Computed values

Formula & Symmetry & Theory & Remark & Result \\
\hline
ZnAgLa & Imm2, #44 & r²SCAN & - & intraband plasma frequency 3.31 eV; Fermi-surface rms average of v$_{F}$ 4.12 ×10⁵ m/s; product of electrical resistivity ρ and carrier mean free path λ 21.3 ×10⁻¹⁶ Ω m²; ħω_p,min 2.49 eV; ω$_{p}$,max 3.88 eV; ρλ along the most favorable axis 18.1 ×10⁻¹⁶ Ω m² \\
delta1-lithium zinc phosphate & - & r²SCAN & - & electron DOS mass m$_{de}$ 0.54 m_e; N$_{c}$ at 300 K 9.8e+18 cm^-3; ΔE to next CB 1.25 eV; m$_{h}$ 4.4 m_e; m$_{h}$* (DOS) 7.5 m_e; N$_{v}$ at 300 K 5.2e+20 cm^-3 \\
alpha-zinc borate phosphate & - & r2SCAN with spin–orbit coupling & - & spin-splitting energy ΔE (VB) 0.00 meV; CB spin splitting 0.00 meV \\
TbCsTe$_{2}$ & P6$_{3}$/mmc, #194 & r2SCAN+rVV10 & 4f levels left out & calculated E$_{g}$ 1.55 eV \\
C$_{12}$H$_{14}$BrNO$_{2}$ & P2$_{1}$, #4 & r2SCAN+rVV10 & - & mean atoms-in-molecules (AIM) charge on C 0.13 e; mean atoms-in-molecules (AIM) charge on H 0.08 e; mean atoms-in-molecules (AIM) charge on O -1.01 e; mean atoms-in-molecules (AIM) charge on N -0.68 e; mean atoms-in-molecules (AIM) charge on Br -0.10 e \\
In2BiTe & R-3m & r2SCAN+rVV10 & - & mean atoms-in-molecules (AIM) charge on In 0.53 e; mean atoms-in-molecules (AIM) charge on Bi -0.38 e; mean atoms-in-molecules (AIM) charge on Te -0.68 e \\
TaTi$_{2}$Ge$_{2}$ & P4/mbm, #127 & r²SCAN & - & mean atoms-in-molecules (AIM) charge on Ti 1.24 e; mean atoms-in-molecules (AIM) charge on Ta 0.31 e; mean atoms-in-molecules (AIM) charge on Ge -1.39 e \\
AgC$_{3}$O$_{5}$N$_{5}$ & P2$_{1}$/c, #14 & r²SCAN & - & ΔE$_{f}$ 0.17 eV/atom \\